- MgAg2 (110) (C2/m), 8.9 Å thick: PBE workfunction 3.80 eV
- CoNiSi2 (010) (Pmc21), 11.5 Å thick: r2SCAN workfunction 4.17 eV
- InGaTe2 (R-3m), (11-20) surface, 8.5 Å film: r2SCAN workfunction 4.73 eV
- InSn (P63/mmc), (10-10) surface, 15.9 Å film: PBE workfunction 4.00 eV